DFT results

We ran PBEsol+D3 on SrK2H2Br2 (#123) and found that its volume is 30.5 Å³ per atom.

We ran GGA-PBEsol on TiNb3Al2C2 (P3m1) (-1.2% biaxial strain in the (0001) plane) and found that its volume is 13.9 Å³ per atom.

When SnGeSi (#8) is calculated with revTPSS (remark: doubtful: it includes the strain energy of another functional's geometry), the formation energy is 0.08 eV per atom.

When hexagonal diamond elemental silicon (+2.4% uniaxial strain along [1-100]) is calculated with GGA-PBE, the energy relative to the unstrained cell is 5.906 meV/atom and the uniaxial stress, positive in tension is 3.848 GPa.

When VSnSe4 (P-3m1) is calculated with r²SCAN (remark: doubtful: it includes the strain energy of another functional's geometry), the formation energy is -0.56 eV per atom.

When a sheet of WRe2S6 is calculated with GGA-PBE, the formation energy is -0.49 eV per atom.

We ran MACE-MPA-0 (machine-learned potential) on NiPtIr6 (#187) and found that its shear modulus (Hill average) is 119.1 GPa, its Young's modulus (Hill average) is 318.4 GPa, its elastic constant C11 is 561.9 GPa, its elastic constant C12 is 251.6 GPa, its elastic constant C13 is 223.1 GPa and its elastic constant C33 is 440.2 GPa.

When YAl2GaN4 (Cmmm) is calculated with GGA-PBE, the longest distance from N to its first shell of neighbours is 2.281 Å.